Simulation summary

When TiNbMoZn (P4mm) (-3% uniaxial strain along [001]) is calculated with PET-OMat-S (machine-learned potential), the elastic strain energy is 5.477 meV/atom and the σ (uniaxial, tension positive) is -3.665 GPa.

We ran r2SCAN-L on AlZn3 (R-3m) (+3% biaxial strain in the (0001) plane, other dimensions held) (remark: doubtful) and found that its elastic strain energy is 14.66 meV/atom.

We ran GFN1-xTB (tight binding) on ordered Si₀.₅Sn₀.₅ (P6₃mc, #186) (-1% (0001) biaxial strain) and found that its elastic strain energy is 1.824 meV/atom and its average in-plane stress (σxx + σyy)/2 (tensile > 0) is -1.073 GPa.

We ran r²SCAN on In₅NP₂As₂ (R3m, #160) (-2.4% (0001) biaxial strain) and found that its elastic strain energy is 12.59 meV/atom and its average in-plane stress (σxx + σyy)/2 (tensile > 0) is -3.516 GPa.

We ran r²SCAN on Sr₃PbO₄ (Amm2, #38) (+4.5% (100) biaxial strain, out-of-plane dimension fixed) and found that its elastic strain energy is 36.16 meV/atom and its average in-plane stress (σxx + σyy)/2 (tensile > 0) is 6.295 GPa.

When La2Fe2Al2C (C2/m) (+0.8% biaxial strain in the (001) plane) is calculated with SevenNet-l3i5 (machine-learned potential), the elastic strain energy is 1.145 meV/atom and the average in-plane stress (σxx + σyy)/2 (tensile > 0) is 1.236 GPa.

We ran r²SCAN on CsRbAuF₆ (Cm, #8) (+2% (010) biaxial strain) and found that its elastic strain energy is 1.824 meV/atom and its average in-plane stress (σxx + σyy)/2 (tensile > 0) is 0.757 GPa.

We ran DFT-LDA on Ga₃AlAs₂Sb₂ (P3m1, #156) (-3% (112̄0) biaxial strain) and found that its elastic strain energy is 18.39 meV/atom and its average in-plane stress (σxx + σyy)/2 (tensile > 0) is -4.016 GPa.

We ran optB88-vdW on Ba₂NF (R3̄m, #166) (+2.4% (0001) biaxial strain, out-of-plane dimension fixed) and found that its elastic strain energy is 9.519 meV/atom and its average in-plane stress (σxx + σyy)/2 (tensile > 0) is 2.857 GPa.

We ran DFT-LDA on Mg₂V₂O₇ (C2/m, #12) (-1% (100) biaxial strain) and found that its elastic strain energy is 1.285 meV/atom and its average in-plane stress (σxx + σyy)/2 (tensile > 0) is -1.752 GPa.

When Cs2SeI4 (I4/mmm) (-2.4% biaxial strain in the (001) plane) is calculated with r²SCAN, the elastic strain energy is 2.657 meV/atom and the average in-plane stress (σxx + σyy)/2 (tensile > 0) is -0.363 GPa.

When SrCaYAgSe4 (P2/m) (-0.8% biaxial strain in the (001) plane) is calculated with r²SCAN, the elastic strain energy is 1.005 meV/atom and the average in-plane stress (σxx + σyy)/2 (tensile > 0) is -0.771 GPa.

When RbHS (Cmcm, #63) (+2% (001) biaxial strain, out-of-plane dimension fixed) is calculated with BEEF-vdW, the elastic strain energy is 1.417 meV/atom and the average in-plane stress (σxx + σyy)/2 (tensile > 0) is 0.489 GPa.

When ilmenite ZnSnO₃ (-1.5% (0001) biaxial strain) is calculated with SevenNet-l3i5 (machine-learned potential), the elastic strain energy is 5.474 meV/atom and the average in-plane stress (σxx + σyy)/2 (tensile > 0) is -4.960 GPa.

When ordered Mg₀.₂Cd₀.₈O (I4/m, #87) (+2% (100) biaxial strain, out-of-plane dimension fixed) is calculated with HSE (remark: doubtful: two programs disagree under PBEsol), the elastic strain energy is 9.499 meV/atom.

When Ga₂Al₃P₃As₂ (R3m, #160) (+0.5% (0001) biaxial strain) is calculated with GFN1-xTB (tight binding), the elastic strain energy is 0.487 meV/atom and the average in-plane stress (σxx + σyy)/2 (tensile > 0) is 0.694 GPa.

When NbRuSi (P-6m2) (+1% biaxial strain in the (10-10) plane) is calculated with PET-OMat-S (machine-learned potential), the elastic strain energy is 2.740 meV/atom and the average in-plane stress (σxx + σyy)/2 (tensile > 0) is 2.860 GPa.

We ran r2SCAN+rVV10 on GeSb₂S₄ (R3̄m, #166) (-3% (0001) biaxial strain) and found that its elastic strain energy is 16.33 meV/atom and its average in-plane stress (σxx + σyy)/2 (tensile > 0) is -3.914 GPa.

When SrAl₂S₄ (I422, #97) (-0.8% (110) biaxial strain) is calculated with r2SCAN+D3(BJ), the elastic strain energy is 1.000 meV/atom and the average in-plane stress (σxx + σyy)/2 (tensile > 0) is -0.877 GPa.

When CuF₃ (P6₃22, #182) (-1% (101̄0) biaxial strain) is calculated with BLYP+D3(BJ), the elastic strain energy is 0.861 meV/atom and the average in-plane stress (σxx + σyy)/2 (tensile > 0) is -1.240 GPa.

When Al₂NP (Pmn2₁, #31) (+3% (001) biaxial strain, out-of-plane dimension fixed) is calculated with rMS-RPBEl, the elastic strain energy is 24.65 meV/atom and the average in-plane stress (σxx + σyy)/2 (tensile > 0) is 8.412 GPa.

We ran GGA-PBEsol on NbP₂ (C2/m, #12) (-1% (001) biaxial strain) and found that its elastic strain energy is 3.138 meV/atom and its average in-plane stress (σxx + σyy)/2 (tensile > 0) is -3.123 GPa.

We ran rVV10 on HfZrSnS₆ (Cm, #8) (+2% (001) biaxial strain) and found that its elastic strain energy is 7.918 meV/atom and its average in-plane stress (σxx + σyy)/2 (tensile > 0) is 2.632 GPa.

When CsErS₂ (R3̄m, #166) (-1.2% (0001) biaxial strain) is calculated with PET-OMat-S (machine-learned potential), the elastic strain energy is 2.361 meV/atom and the average in-plane stress (σxx + σyy)/2 (tensile > 0) is -1.110 GPa.

We ran DFT-LDA on ordered Ga₀.₅Al₀.₅N (P4/nmm, #129) (-0.8% (001) biaxial strain) and found that its elastic strain energy is 1.687 meV/atom and its average in-plane stress (σxx + σyy)/2 (tensile > 0) is -3.976 GPa.

We ran PET-OMat-S (machine-learned potential) on HfNiCuIn (F4̄3m, #216) (-2% (001) biaxial strain) and found that its elastic strain energy is 5.183 meV/atom and its average in-plane stress (σxx + σyy)/2 (tensile > 0) is -2.607 GPa.

When MgO (Fm-3m) (+2.25% uniaxial strain along [111]) is calculated with rigid-ion Morse (force field), the elastic strain energy is 3.945 meV/atom and the σ (uniaxial, tension positive) is 5.965 GPa.

We ran AM05 on Ba₂Ag₂S₂Se (C2/m, #12) (+3% (001) biaxial strain) and found that its elastic strain energy is 11.37 meV/atom and its average in-plane stress (σxx + σyy)/2 (tensile > 0) is 2.174 GPa.

We ran GGA-PBEsol on CaMg₂CdO₄ (Cmmm, #65) (-1.5% (001) biaxial strain) and found that its elastic strain energy is 4.572 meV/atom and its average in-plane stress (σxx + σyy)/2 (tensile > 0) is -4.288 GPa.

When HfO₂ (Pca2₁, #29) (-3% (001) biaxial strain) is calculated with PET-OMAD-S (machine-learned potential), the elastic strain energy is 31.17 meV/atom and the average in-plane stress (σxx + σyy)/2 (tensile > 0) is -15.89 GPa.

When Hg2GeSiAs4 (I-4) (+2% uniaxial strain along [001], other dimensions held) is calculated with r²SCAN, the elastic strain energy is 2.639 meV/atom and the σ (uniaxial, tension positive) is 1.689 GPa.

When Ag10InSn (C2/m) (+3% biaxial strain in the (001) plane) is calculated with GGA-PBEsol (remark: doubtful), the elastic strain energy is 4.143 meV/atom.